According to WC, Co1 Ge1 Ti1 in P-62m has a total magnetic moment per atom of 0.05 μ_B/atom.
At the DFT (LDA) level, S7 Se1 Sn2 V2 in P3m1 (on the lattice of Nb2Sn2S7Se) shows a total magnetic moment per atom of 0.17 μ_B/atom.
At the DFT (r2SCAN) level, TiFeCoGe in F-43m shows a total magnetic moment per atom of 0.25 μ_B/atom.
At the MS1 level, Ca1 O4 Ru1 in I4₁/a (remark: not the ground state) shows a total magnetic moment per atom of 0.33 μ_B/atom.
According to hybrid DFT (HSE06), Cs1 Gd1 Te2 in P6₃/mmc has a total magnetic moment per atom of 1.75 μ_B/atom.
According to DFT (r2SCAN), Fe1 Ni1 Zr6 in I4/mmm has a total magnetic moment per atom of 0.17 μ_B/atom.
At the DFT-PBEsol level, Co1 Ge1 Rh1 Ti1 in R3m (-1.6% biaxial strain in the (0001) plane) shows a total magnetic moment per atom of 0.00 μ_B/atom.
According to DFT (r2SCAN), Co1 Pd4 in I4/m (spins ferromagnetic) has a total magnetic moment per atom of 0.69 μ_B/atom.
At the r2SCAN+rVV10 level, W2VSnSe8 in P3m1 shows a total magnetic moment per atom of 0.10 μ_B/atom.
At the DFT (r2SCAN) level, CsKRhF6 in P3m1 (+3% shear strain between [0001] and [1-100]) shows a total magnetic moment per atom of 0.11 μ_B/atom.
At the BEEF-vdW level, Hf1 S4 V1 in I-4 shows a total magnetic moment per atom of 0.17 μ_B/atom.
According to DFT-PBEsol, LaCo in P63/mmc (+1% biaxial strain in the (0001) plane, other dimensions held) (remark: doubtful) has a total magnetic moment per atom of 0.27 μ_B/atom.
According to vdW-DF2, Co1 Fe3 Ni12 in P4/mmm has a total magnetic moment per atom of 1.07 μ_B/atom.
According to DFT (LDA), Co4 Fe4 N1 in I4/mmm (+1.2% shear strain between [110] and [001]) has a total magnetic moment per atom of 1.68 μ_B/atom.
According to TASK, Mg3 Mn3 Se2 Te4 in P3m1 has a total magnetic moment per atom of 1.25 μ_B/atom.
At the hybrid DFT (HSE06) level, Cr1 P2 Se6 in R3 shows a total magnetic moment per atom of 0.22 μ_B/atom.